First-principles data

| crystal | case | method | remark | segregation energy from the same sort of site in bulk NiAl (negative if bound) at the most stable site [eV] |
|---|---|---|---|---|
| titanium on the Al sublattice at the Σ3 (111)[1-10] symmetric tilt grain boundary in NiAl with the CsCl structure | 1.76 solute atoms per nm² | RPBE | not checked against measurements | -0.29 |